[PBEsol] W2MoTc(331) [Fm-3m, no. 225]: E_vac − E_F = 4.5 eV
[r²SCAN+D4] BiAsO3 [Pc]: ΔE_f = -1.4 eV/atom
[PBEsol] Li2MgSc4Si8O24 [C2/m]: total magnetic moment per atom = 0.0 Bohr magnetons per atom
[r2SCAN] Sb2O3 [P42/nmc, no. 137]: total magnetic moment per atom = 0.0 Bohr magnetons per atom
[r2SCAN] ordered K0.625Na0.25Li0.125Si [P21, no. 4]: G-modulus = 8 GPa, tensile modulus = 21 GPa
[r²SCANh] Sr3WO6 [Cc]: calculated lowest direct bandgap = 4.42 eV, crystallographic density D_x = 6.33 g/cm³, formation energy with respect to competing phases = -33 meV atom⁻¹
[r2SCAN] Ag3Au3In [R3]: rms Fermi velocity = 11.72 10⁵ m/s
[MPB, on r²SCAN+rVV10 with the gap of HSE06] Hg3Mo8Se16 [R3m, no. 160]: smallest centre-to-centre separation of a waveguide pair at λ = 1550 nm = 858 nm
[HSE06] LiMgTiF6 [P312]: calculated band gap = 3.3 eV
[r2SCAN] LaBeB3O7 [Pc, no. 7]: bulk modulus B = 178 GPa
[HSEsol] Ga4SnS4 [Pa-3, no. 205]: cell volume per atom = 22 Å^3/atom
[r2SCAN] Ba3Ag4Ga4(110) [Immm, no. 71]: E_surf = 0.6 J m-2
[r2SCAN] W3C [R-3c, no. 167]: bulk modulus B = 334 GPa
[r²SCAN+rVV10] AgZn2AlTe4 [I-42m, no. 121]: G-modulus = 21 GPa, tensile modulus = 55 GPa
[r²SCAN+rVV10] Cs2NaCdBiTe [Pmc21, no. 26]: cell volume per atom = 38 Å^3/atom
[r²SCAN+rVV10] PtSbAs [P213, no. 198]: bulk modulus B = 138 GPa